DFT results

Calculations on an ordered monolayer of the carboxylic acid C13H26O2 (R-COOH → RCOO* + H*, R = dodecyl, H* on a surface anion) on bare α-Al2O3(0001) slab (2.56 molecules/nm², 1 per cell) with rev-vdW-DF2 (remark: this kind of calculation missed its lab check; such changes were mostly too negative) yield a ΔΦ (vacuum level shift, no band bending) of -0.95 eV.
With BEEF-vdW on rev-vdW-DF2 geometries, we obtain for an ordered monolayer of the alcohol C10H5F17O (R-OH → RO* + ½ H2, R = 1H,1H,2H,2H-perfluorodecyl) on clean Ta(110) (3.26 molecules/nm², 1 per cell) (remark: this kind of calculation missed its lab check; such changes were mostly too negative) a Φ_coated − Φ_uncoated of 0.05 eV.
With rev-vdW-DF2, we obtain for an ordered monolayer of the carboxylic acid C8H8O2 (R-COOH → RCOO* + ½ H2, R = benzyl) on clean Pt(111) (3.75 molecules/nm², 1 per cell) (remark: this kind of calculation missed its lab check; such changes were mostly too negative) a Φ_coated − Φ_uncoated of -1.68 eV.
Calculations on an ordered monolayer of the thiol C10H5F17S (R-SH → RS* + ½ H2, R = 1H,1H,2H,2H-perfluorodecyl) on pristine NiAl(110) (2.89 molecules/nm², 1 per cell) with r²SCAN+rVV10 on rev-vdW-DF2 geometries (remark: this kind of calculation missed its lab check; such changes were mostly too negative) yield a Φ_coated − Φ_uncoated of -0.13 eV.
With BEEF-vdW on rev-vdW-DF2 geometries, we obtain for an ordered monolayer of the alcohol C10H5F17O (R-OH → RO* + H*, R = 1H,1H,2H,2H-perfluorodecyl, H* on a surface anion) on bare rutile GeO2(110) (2.24 molecules per nm², 2 per cell) (remark: this kind of calculation missed its lab check; sensitive to the slab's thickness; such changes were mostly too negative) a ΔΦ (vacuum level shift, no band bending) of -0.62 eV.
Calculations on an ordered monolayer of the amine C8H19N (R-NH2 → RNH2*, R = octyl) on pristine AlN(10-10) (3.24 molecules/nm², 1 per cell) with r²SCAN+rVV10 on rev-vdW-DF2 geometries (remark: this kind of calculation missed its lab check; such changes were mostly too negative; protons moved, so the layer isn't quite the equation's product) yield a ΔΦ (vacuum level shift, no band bending) of -0.29 eV.
Calculations on an ordered monolayer of the alkyne C8H6 (R-C≡CH → RCC* + ½ H2, R = phenyl) on bare TiN(100) (3.2 molecules per nm², 2 per cell) with optB88-vdW on rev-vdW-DF2 geometries (remark: this kind of calculation missed its lab check; such changes were mostly too negative; noisy by about 0.05 eV) yield a Φ_coated − Φ_uncoated of 0.97 eV.
Calculations on an ordered monolayer of the amine C12H27N (R-NH2 → RNH2*, R = dodecyl) on bare monoclinic ZrO2(001) substrate (3.73 molecules/nm², 1 per cell) with r²SCAN+rVV10 on rev-vdW-DF2 geometries (remark: this kind of calculation missed its lab check; such changes were mostly too negative; the surface may rebuild to a lower form) yield a ΔΦ (vacuum level shift, no band bending) of -2.34 eV.
With rev-vdW-DF2, we obtain for an ordered monolayer of the carboxylic acid C7H6O2 (R-COOH → RCOO* + H*, R = phenyl, H* on a surface anion) on bare tetragonal SrTiO3(001), SrO-ended (3.3 molecules per nm², 1 per cell) (remark: this kind of calculation missed its lab check; such changes were mostly too negative) a ΔΦ (vacuum level shift, no band bending) of 1.32 eV.
With BEEF-vdW on rev-vdW-DF2 geometries, we obtain for an ordered monolayer of the phosphonic acid C6H7O3P (R-PO(OH)2 → RPO3H* + ½ H2, R = phenyl) on clean Al(111) (4.84 molecules/nm², 2 per cell) (remark: this kind of calculation missed its lab check; such changes were mostly too negative; a thicker slab binds a little more weakly) a Φ_coated − Φ_uncoated of -1.95 eV.
With optB88-vdW on rev-vdW-DF2 geometries, we obtain for an ordered monolayer of the alcohol C10H5F17O (R-OH → RO* + ½ H2, R = 1H,1H,2H,2H-perfluorodecyl) on bare Ni(111) (2.4 molecules per nm², 1 per cell) (remark: this kind of calculation missed its lab check; such changes were mostly too negative; noisy by about 0.05 eV) a Φ_coated − Φ_uncoated of -0.74 eV.
With r²SCAN+rVV10 on rev-vdW-DF2 geometries, we obtain for an ordered monolayer of the thiol C12H23F3S (R-SH → RS* + H*, R = 12,12,12-trifluorododecyl, H* on a surface anion) on bare wurtzite ZnO(10-10) (2.39 molecules/nm², 2 per cell) (remark: this kind of calculation missed its lab check; such changes were mostly too negative) a ΔΦ (vacuum level shift, no band bending) of -0.69 eV.
With BEEF-vdW on rev-vdW-DF2 geometries, we obtain for an ordered monolayer of the carboxylic acid C19H38O2 (R-COOH → RCOO* + ½ H2, R = octadecyl) on clean Re(0001) (3.81 molecules/nm², 1 per cell) (remark: this kind of calculation missed its lab check; such changes were mostly too negative) a Φ_coated − Φ_uncoated of -1.60 eV.
With rev-vdW-DF2, we obtain for an ordered monolayer of the amine C6H7N (R-NH2 → RNH2*, R = phenyl) on clean Ir(111) (4.49 molecules/nm², 2 per cell) (remark: this kind of calculation missed its lab check; such changes were mostly too negative; not every molecule is bonded to the surface) a Φ_coated − Φ_uncoated of -2.05 eV.
Calculations on an ordered monolayer of the carboxylic acid C12H25NO2 (R-COOH → RCOO* + ½ H2, R = 11-aminoundecyl) on clean Ag(111) (5.56 molecules/nm², 2 per cell) with r²SCAN+rVV10 on rev-vdW-DF2 geometries (remark: this kind of calculation missed its lab check; such changes were mostly too negative) yield a Φ_coated − Φ_uncoated of -0.63 eV.
Calculations on an ordered monolayer of the thiol C11H22S (R-SH → RS* + H*, R = undec-10-enyl, H* on a surface anion) on bare rutile SnO2(110) (2.33 molecules/nm², 1 per cell) with rev-vdW-DF2 (remark: this kind of calculation missed its lab check; sensitive to the slab's thickness; such changes were mostly too negative) yield a ΔΦ (vacuum level shift, no band bending) of -0.91 eV.